{"formula": "O interstitial defect in a low-density amorphous InGaZnO4 network (4.75 g cm⁻³)", "case": "charge -1, with O bonded to Ga at 1.86 Å, Zn at 1.93 Å, In at 2.12 Å, In at 2.35 Å", "xc": "DFT-r2SCAN", "remark": "a learned potential made the glass", "Bader charge on that O atom [e]": -1.31}